{"formula": "Mg4Rh3Cu", "sg": "R-3m", "xc": "r2SCAN meta-GGA", "calculated bandgap energy [eV]": 0.0}
{"formula": "ordered Mg0.5Hg0.5S", "sg": "P-4m2", "xc": "DD-r2SCANH", "calculated bandgap energy [eV]": 2.4}
{"formula": "LiTaRuGe", "sg": "F-43m", "case": "in the unit cell of LiTaRuSi", "xc": "DFT-LDA", "calculated bandgap energy [eV]": 0.6}
{"formula": "TaIrSi", "sg": "F-43m", "case": "(001) in-plane biaxial strain of -2.25%", "xc": "HSE06 hybrid DFT", "calculated bandgap energy [eV]": 1.1}
{"formula": "VMnGa", "sg": "I4mm", "case": "+0.75% [001] uniaxial strain", "xc": "MN15-L", "calculated bandgap energy [eV]": 0.0}
{"formula": "ordered Mg0.2Zn0.8Se0.2Te0.8", "sg": "Imm2", "xc": "HSE06 hybrid DFT", "calculated bandgap energy [eV]": 2.3}
{"formula": "NaAlPo2", "sg": "I4/mcm", "xc": "M06-HF", "calculated bandgap energy [eV]": 5.7}
{"formula": "rock-salt TiN", "sg": "Fm-3m", "case": "strained +2.4% in shear between [001] and [110]", "xc": "r2SCAN-L", "calculated bandgap energy [eV]": 0.0, "experiment": "unstrained TiN (rock-salt (B1), Fm-3m): band gap 0 eV (a metal, no gap)"}
{"formula": "HfTeH2", "sg": "R3m", "xc": "HSE12s", "calculated bandgap energy [eV]": 0.8}
{"formula": "NbOClBr2", "sg": "C2", "xc": "B1WC", "calculated bandgap energy [eV]": 3.2}
{"formula": "Mo2Ru3Ni", "sg": "P3m1", "xc": "OFR2", "calculated bandgap energy [eV]": 0.0}
{"formula": "CsRb2Au3Bi2", "sg": "R-3m", "xc": "WC", "calculated bandgap energy [eV]": 1.0}
{"formula": "CaYPd2", "sg": "P4/mmm", "xc": "DFT-LDA", "calculated bandgap energy [eV]": 0.0}
{"formula": "PbSnS2", "sg": "Cm", "xc": "PBE0", "calculated bandgap energy [eV]": 1.3, "experiment": "PbSnS2 (Pnma): optical gap 1.05 eV"}
{"formula": "GdOH", "sg": "P4/nmm", "xc": "DD-RSH-CAM", "calculated bandgap energy [eV]": 2.9}
{"formula": "scheelite SrWO4", "sg": "I41/a", "case": "+1.5% uniaxial strain along [110]", "xc": "HISS", "calculated bandgap energy [eV]": 6.8}